Computed values

Crystal; Symmetry; Case; Functional; Mean density of states in a window of roughly ±0.4 eV centred on E_F [states/eV per atom]; E(ε) − E(0) [meV per atom]; Mean in-plane stress (negative in compression) [GPa]
PdSe₂; Pa3̄, #205; +0.75% biaxial strain in the (110) plane; PBEsol; 0.580; 0.790; 0.869